compound & symmetry & case & functional & remark & result \\
\hline
the gas-phase dissociative ionization e⁻ + AsH2(OEt) → AsH2 + OEt⁺ (rearranged) + 2 e⁻ & - & - & CCSD(T)//ωB97X-D3(BJ) & not checked against measurements & thermochemical threshold energy at 0 K 9.19 eV \\
C$_2$H$_5$(a) → CH$_3$CH(a) + H(a) on the Si-terminated (10$\bar{1}$2) face of NbSi$_2$ & - & - & harmonic transition-state theory on rev-vdW-DF2 & this method missed its lab check on barriers & log10 of the forward rate constant in s⁻¹ (200 °C) 5.4; log10 of the forward rate constant in s⁻¹ (300 °C) 6.7; log10 of the forward rate constant in s⁻¹ (400 °C) 7.6; log10 of the backward rate constant in s⁻¹ (300 °C, per site at unit coverages) 7.1 \\
TiN & Fm-3m & under a constant hydrostatic pressure of 4 GPa, in tension along [111], other stresses relaxed, stress and strain counted from the hydrostatic state & r2SCAN & past the first instability in r2SCAN & true tensile stress (at 47.5% tensile strain) 114.8 GPa \\
As2Se3 & C2/m & interstitial Cu & r2SCAN+rVV10 with HSE06 band edges & a lower state may be missing; less sure for a partly filled d or f shell; this method missed its lab check & transition level above valence band (+1/-1) 0.78 eV; transition level below conduction band (+1/-1) 0.28 eV \\
zinc blende indium phosphide & - & Nb replacing In (Nb$_{\mathrm{In}}$), charge +2, no free-carrier scattering, 1e20 defects/cm³ & HSE06 (partly with r2SCAN force constants) + T-matrix and Boltzmann transport & the same calculation in r2SCAN missed its lab check on dopants that give free carriers; the defect's scattering is probably a little low; from a small supercell, whose images affect the defect strongly & lattice thermal conductivity at 300 K (with only the defect's force-constant change) 25.8 W/(m K) \\
Mn substituting for Ir at the Σ3 (111)[1-10] symmetric tilt grain boundary in CsCl-type IrAl & - & one solute atom per 0.62 nm² & RPBE & not checked against measurements & segregation energy from a substitutional site in bulk IrAl (negative if bound) (most stable site) 0.45 eV \\
fluorinated silicate glass (SiOF) containing 7 at.% F (Si$_{36}$F$_8$O$_{68}$ cell) & - & reaction Si-O + NH3 → Si-NH2 + H-O of one molecule with one Si-O bond, at one 1.62 Å bond picked as typical, with the attacked Si bonded to 4 O, and the leaving O to 2 Si at an angle of 142° to the bond & r2SCAN+rVV10 & barely checked against measurements; the glass is a bond-switching model; other bonds change too; probably about 0.2 eV too low, to judge by coupled cluster on molecules; includes the molecule's move from another atom, where it may react more easily & activation barrier (from the molecule's lowest state beside the bond) 1.80 eV \\
adlayer of CoCp on Co(0001) & - & 1.33 nm² cell & r2SCAN+rVV10//rev-vdW-DF2 & not checked against measurements; at best metastable in rev-vdW-DF2; its magnetic state may differ from rev-vdW-DF2's & mean formation energy per adsorbate (3.8 per nm², against Co(s), CH4(g) and H2(g)) 5.98 eV \\
slab model of the monoclinic ZrO$_2$ (100) surface (P21/c, free-standing, 7 cation layers) & - & bare & r2SCAN+rVV10 & not checked against measurements & mean bond length of O bound to 2 cations (at the face with the lower vacuum level) 2.05 Å; mean Bader charge of O bound to 2 cations (at the face with the lower vacuum level) -1.27 e; mean bond length of O bound to 3 cations (at the face with the lower vacuum level) 2.09 Å; mean Bader charge of O bound to 3 cations (at the face with the lower vacuum level) -1.31 e \\
Ti-doped tetragonal Hf$_{0.5}$Zr$_{0.5}$O$_2$ (P42/nmc) with 37.5% of the cation sites substituted & - & stress-free, one quasi-random Ti12Hf10Zr10O64 cell & r2SCAN+rVV10 & the tetragonal cell is distorted, and is tetragonal only on average & effective coordination number of Ti 5.1; mean bond length of Ti 1.935 Å; effective coordination number of Hf 6.3; mean bond length of Hf 2.111 Å; effective coordination number of Zr 6.5; mean bond length of Zr 2.133 Å \\
a-InGaZnO (In:Ga:Zn = 2:2:1) & - & Ga atom (bonded to 5 O at 1.85 to 2.12 Å), defect-free, quenched sample 4 & r2SCAN & such values missed their lab check; a learned potential made the glass & quadrupole coupling C_Q of ⁷¹Ga -13.8 MHz; field-gradient asymmetry η 0.73 \\
an extra Pb atom in amorphous Si3N4 & - & charge +1, Fermi level at mid-gap, mean over cells' lowest sites & r2SCAN & not checked against measurements; a learned potential made the glass; charge or spin leaves the guest in some cells; the guest binds to a flaw of the glass in some cells & solution energy (against bulk Pb) 2.63 eV; solution energy (against a free Pb atom) -0.18 eV \\
AlFI$_3$(ads) → AlFI$_2$(ads) + I(ads) on Al-terminated γ-TiAl(110) & - & - & optB88-vdW//rev-vdW-DF2 & the same calculation in rev-vdW-DF2 missed its lab check & activation barrier from the adsorbed reactant 0.50 eV \\
gaseous Si(CH2tBu)F3 & - & name: trifluoro(neopentyl)silane & PBE0-D3(BJ)//ωB97X-D3(BJ) & not checked against measurements & vertical ionization energy 10.95 eV; adiabatic ionization energy (the cation is in loosely held pieces) 9.73 eV \\
(001)-oriented polar orthorhombic Hf$_{0.5}$Zr$_{0.5}$O$_2$ (space group Pca2_1) between short-circuited (110)-oriented tungsten electrodes & - & 8 cation planes thick, ordered alloy, bcc W strained to fit the film, abrupt single-domain model, polarization counted from cubic fluorite, with La in place of all the outermost cations and 1/2 O removed for each outermost cation at its top interface, at the bottom electrode & PBEsol on r2SCAN+rVV10 geometries & the same calculation in r2SCAN+rVV10 missed its lab check; includes any change in the interface's bonding & change in the electron barrier on polarization switching (pointing away from the electrode minus toward it) -0.39 eV \\
amorphous InGaZnO4 & - & In atom (neighbours O at 2.08, 2.14, 2.18, 2.19 and 2.27 Å; H at 1.90 Å; nearest metal Ga at 2.98 Å; 1.9 Å from the defect) at an O vacancy holding two H (charge 0; as two H on metals; the missing O was bonded to 3 In and 1 Zn; nearest metals In at 1.8 Å, Zn at 2.0 Å, In at 2.2 Å, In at 2.6 Å and Ga at 3.5 Å) & HSE06 ΔSCF on r2SCAN geometries & not checked against measurements; a learned potential made the glass; includes a lasting rearrangement of the glass & core-level In 3d binding-energy shift (relative to its element's mean in the defect-free film) -0.14 eV \\